Calculations on SiAsS in P-1 with r2SCAN+D3(BJ) yield a ΔH$_{f}$ of -0.40 eV atom⁻¹.

Calculations on Sn$_{2}$GeSe$_{3}$ in P3m1 with SOGGA11 (remark: doubtful: differences from other cells or methods may come from unequal k-meshes, smearings or other settings) yield a lowest q = 0 optical phonon frequency ν$_{opt}$ (minus sign if imaginary) of 79.50 cm-1.

Calculations on TiNb2Al9 in Fmmm (at 7.5 GPa) with GGA-PBEsol yield an average DOS within approximately ±0.4 eV of the Fermi level of 0.274 states/eV per atom.

Calculations on Zr$_{3}$Ti$_{3}$Ge$_{2}$Si in P-62m with r2SCAN+SOC yield an average DOS within approximately ±0.4 eV of the Fermi level of 0.641 states/eV per atom.